DFT results

According to r2SCAN+rVV10, a free-standing (101) film of 8 cation layers cut from monoclinic (P21/c) Hf0.5Zr0.5O2 (Hf and Zr in alternate planes, with 2 H2O taken up on each face per 41 Å² cell) (remark: not checked against measurements) has a ΔE vs. bulk m-phase (P21/c) and free H2O at 0 K of 146.9 meV per cation.